Calculated properties

Calculations on the La–H complex (La(Zr)–H(i)) in ordered Hf0.5Zr0.5O2 (Pc) (polar orthorhombic phase, Hf and Zr in alternate (001) planes, charge +1, spin 1/2, about C1 symmetry, nucleus: Zr with 7 O at 2.02 to 2.27 Å, 2.12 Å from the atom with the most spin) with HSE06 hybrid DFT (remark: a lower, rearranged state exists; the isotropic part is numerically unsure by about 3 MHz; the isotropic part lacks core polarization) yield a principal ⁹¹Zr hyperfine value (smallest in size) of 14.7 MHz, a principal ⁹¹Zr hyperfine value (middle in size) of 16.6 MHz and a principal ⁹¹Zr hyperfine value (largest in size) of 17.7 MHz.